First-principles data

At the r²SCAN level, P substituting for Si at the coincidence interface of B20 CoSi(001) with O-terminated α-quartz SiO2(0001) (one solute atom per 1.54 nm², matched at 8:7 surface cells, rotated by 0°, SiO2 strained by 2.9% and 1.8%) (remark: not checked against measurements; an idealized interface, with no sites tried inside the SiO2; the partner has distorted; r2SCAN probably overstates its magnetism; the host has moments that may be an artifact; the interface was relaxed in a higher electronic state) shows an impurity segregation energy at the most favourable site with respect to a substitutional lattice site in bulk CoSi (negative = exothermic) of -0.82 eV.